Calculated properties

- ZnCo₃Fe₈O₁₆ in No. 115: r2SCAN+U with independent particles and r2SCAN+U's gap spread of the absorption onset energy E_onset between polarisations 0.00 eV, high-frequency dielectric constant ε_∞ in the independent-particle approximation 5.29, α(589 nm) 0.58 per μm, maximum theoretical power conversion efficiency (PCE) of a solar absorber layer 50 nm thick 2.6 %
- Gd3CuO6 in P-1, gap: HSE06, wavelength: 589, thickness: 30: r2SCAN+U with independent particles and HSE06's gap spread of the absorption onset energy E_onset between polarisations 0.08 eV, α(589 nm) 0.00 per μm, maximum theoretical power conversion efficiency (PCE) of a solar absorber layer 30 nm thick 5.7 %, high-frequency dielectric constant ε_∞ in the independent-particle approximation 5.13
- SrTi2O5 in Pnma, gap: own, wavelength: 589, thickness: 500: r2SCAN with independent particles and r2SCANh's gap spread of the absorption onset energy E_onset between polarisations 0.28 eV, α(589 nm) 0.00 per μm, maximum theoretical power conversion efficiency (PCE) of a solar absorber layer 500 nm thick 0.0 %, high-frequency dielectric constant ε_∞ in the independent-particle approximation 4.19, V_d 27.3
- K2Sb4O11 in C2/m, gap: own, wavelength: 589, thickness: 500: r2SCAN with independent particles and r2SCANh's gap spread of the absorption onset energy E_onset between polarisations 0.41 eV, α(589 nm) 0.00 per μm, maximum theoretical power conversion efficiency (PCE) of a solar absorber layer 500 nm thick 0.0 %, high-frequency dielectric constant ε_∞ in the independent-particle approximation 3.03, V_d 37.1
- Sc2S3 in Fddd: r2SCAN with independent particles and HSE06's gap spread of the absorption onset energy E_onset between polarisations 0.36 eV, high-frequency dielectric constant ε_∞ in the independent-particle approximation 6.83, maximum theoretical power conversion efficiency (PCE) of a solar absorber layer 500 nm thick 6.1 %, α(589 nm) 0.00 per μm
- Ga₂Se₅ in No. 87, gap: HSE06, wavelength: 800, thickness: 500: r2SCAN+rVV10 with independent particles and HSE06's gap spread of the absorption onset energy E_onset between polarisations 0.19 eV, α(800 nm) 0.00 per μm, maximum theoretical power conversion efficiency (PCE) of a solar absorber layer 500 nm thick 14.5 %, high-frequency dielectric constant ε_∞ in the independent-particle approximation 10.02
- stannite CuZn2GaSe4 in I-42m, gap: HSE06, wavelength: 589, thickness: 500: r2SCAN with independent particles and HSE06's gap spread of the absorption onset energy E_onset between polarisations 0.07 eV, α(589 nm) 3.42 per μm, maximum theoretical power conversion efficiency (PCE) of a solar absorber layer 500 nm thick 24.3 %, high-frequency dielectric constant ε_∞ in the independent-particle approximation 6.86
- Ti₂SnO₆ in No. 162, gap: HSE06, wavelength: 193, thickness: 500: r2SCAN with independent particles and HSE06's gap spread of the absorption onset energy E_onset between polarisations 0.02 eV, α(193 nm) 73.52 per μm, maximum theoretical power conversion efficiency (PCE) of a solar absorber layer 500 nm thick 0.0 %, high-frequency dielectric constant ε_∞ in the independent-particle approximation 5.12, V_d 20.7
- MgMnTe₂ in No. 115, gap: HSE06, wavelength: 589, thickness: 200: r2SCAN with independent particles and HSE06's gap spread of the absorption onset energy E_onset between polarisations 0.11 eV, α(589 nm) 0.00 per μm, maximum theoretical power conversion efficiency (PCE) of a solar absorber layer 200 nm thick 2.0 %, high-frequency dielectric constant ε_∞ in the independent-particle approximation 5.53, V_d 10.3
- SrSc₂Te₄ in No. 62, gap: own, wavelength: 589, thickness: 500: r2SCAN with independent particles and r2SCANh's gap spread of the absorption onset energy E_onset between polarisations 0.14 eV, α(589 nm) 7.31 per μm, maximum theoretical power conversion efficiency (PCE) of a solar absorber layer 500 nm thick 19.6 %, high-frequency dielectric constant ε_∞ in the independent-particle approximation 8.81
- defect chalcopyrite CdAl₂Te₄: r2SCAN with independent particles and HSE06's gap spread of the absorption onset energy E_onset between polarisations 0.17 eV, high-frequency dielectric constant ε_∞ in the independent-particle approximation 7.35, maximum theoretical power conversion efficiency (PCE) of a solar absorber layer 500 nm thick 7.1 %, α(589 nm) 0.00 per μm
- ZnInGaSe₄ in No. 82, gap: own, wavelength: 589, thickness: 500: r2SCAN with independent particles and r2SCANh's gap spread of the absorption onset energy E_onset between polarisations 0.07 eV, α(589 nm) 0.00 per μm, maximum theoretical power conversion efficiency (PCE) of a solar absorber layer 500 nm thick 15.7 %, high-frequency dielectric constant ε_∞ in the independent-particle approximation 6.59
- Cu3TaTeS3 in R3m: r2SCAN+rVV10 with independent particles and HSE06's gap spread of the absorption onset energy E_onset between polarisations 0.05 eV, high-frequency dielectric constant ε_∞ in the independent-particle approximation 7.02, maximum theoretical power conversion efficiency (PCE) of a solar absorber layer 500 nm thick 3.4 %, α(589 nm) 0.00 per μm
- Sr₃Ru₂O₉ in No. 2: r2SCAN with independent particles and HSE06's gap spread of the absorption onset energy E_onset between polarisations 0.03 eV, high-frequency dielectric constant ε_∞ in the independent-particle approximation 5.37, maximum theoretical power conversion efficiency (PCE) of a solar absorber layer 30 nm thick 9.3 %, α(589 nm) 11.00 per μm
- melilite-type Ba₂MgGe₂O₇, gap: HSE06, wavelength: 193, thickness: 500: r2SCAN with independent particles and HSE06's gap spread of the absorption onset energy E_onset between polarisations 0.24 eV, α(193 nm) 10.29 per μm, maximum theoretical power conversion efficiency (PCE) of a solar absorber layer 500 nm thick 0.0 %, high-frequency dielectric constant ε_∞ in the independent-particle approximation 2.92, V_d 50.2
- CaCuGe2O6 in C2/c: r2SCAN+U with independent particles and r2SCAN+U's gap spread of the absorption onset energy E_onset between polarisations 0.06 eV, high-frequency dielectric constant ε_∞ in the independent-particle approximation 3.71, α(589 nm) 0.00 per μm, maximum theoretical power conversion efficiency (PCE) of a solar absorber layer 30 nm thick 1.86 %
- Mg₈V₅O₁₆ in No. 1: r2SCAN+U with independent particles and r2SCAN+U's gap spread of the absorption onset energy E_onset between polarisations 0.25 eV, high-frequency dielectric constant ε_∞ in the independent-particle approximation 4.89, α(589 nm) 0.89 per μm, maximum theoretical power conversion efficiency (PCE) of a solar absorber layer 30 nm thick 2.8 %
- Ti(SeO₃)₂ in No. 14, gap: HSE06, wavelength: 589, thickness: 500: r2SCAN with independent particles and HSE06's gap spread of the absorption onset energy E_onset between polarisations 0.16 eV, α(589 nm) 0.00 per μm, maximum theoretical power conversion efficiency (PCE) of a solar absorber layer 500 nm thick 0.0 %, high-frequency dielectric constant ε_∞ in the independent-particle approximation 4.14, V_d 19.7
- FeTiO3 in P-1, gap: own, wavelength: 589, thickness: 500: r2SCAN+U with independent particles and r2SCAN+U's gap spread of the absorption onset energy E_onset between polarisations 0.02 eV, α(589 nm) 4.18 per μm, maximum theoretical power conversion efficiency (PCE) of a solar absorber layer 500 nm thick 20.3 %, high-frequency dielectric constant ε_∞ in the independent-particle approximation 5.73
- chalcopyrite zinc silicon diarsenide, gap: HSE06, wavelength: 589, thickness: 500: r2SCAN with independent particles and HSE06's gap spread of the absorption onset energy E_onset between polarisations 0.13 eV, α(589 nm) 0.01 per μm, maximum theoretical power conversion efficiency (PCE) of a solar absorber layer 500 nm thick 12.0 %, high-frequency dielectric constant ε_∞ in the independent-particle approximation 10.28 [lab value: electronic permittivity 10.475 (along c)]
- FeO in C2/c, gap: own, wavelength: 633, thickness: 200: r2SCAN+U with independent particles and r2SCAN+U's gap spread of the absorption onset energy E_onset between polarisations 0.31 eV, α(633 nm) 0.01 per μm, maximum theoretical power conversion efficiency (PCE) of a solar absorber layer 200 nm thick 2.4 %, high-frequency dielectric constant ε_∞ in the independent-particle approximation 4.97 [lab value: FeO (rocksalt, Fm-3m): electronic permittivity 9.6 (nonstoichiometric Fe1-xO, infrared)]
- Al₂SnO₄ in No. 40, gap: HSE06, wavelength: 589, thickness: 500: r2SCAN with independent particles and HSE06's gap spread of the absorption onset energy E_onset between polarisations 0.17 eV, α(589 nm) 0.00 per μm, maximum theoretical power conversion efficiency (PCE) of a solar absorber layer 500 nm thick 0.0 %, high-frequency dielectric constant ε_∞ in the independent-particle approximation 3.41, V_d 25.7
- epsilon-silver vanadium oxide, gap: HSE06, wavelength: 589, thickness: 500: r2SCAN+D4 with independent particles and HSE06's gap spread of the absorption onset energy E_onset between polarisations 0.38 eV, α(589 nm) 4.05 per μm, maximum theoretical power conversion efficiency (PCE) of a solar absorber layer 500 nm thick 15.5 %, high-frequency dielectric constant ε_∞ in the independent-particle approximation 6.31
- K₂AgRhI₆ in No. 164: r2SCAN+rVV10 with independent particles and HSE06's gap spread of the absorption onset energy E_onset between polarisations 0.51 eV, high-frequency dielectric constant ε_∞ in the independent-particle approximation 4.97, maximum theoretical power conversion efficiency (PCE) of a solar absorber layer 500 nm thick 22.9 %, α(589 nm) 2.89 per μm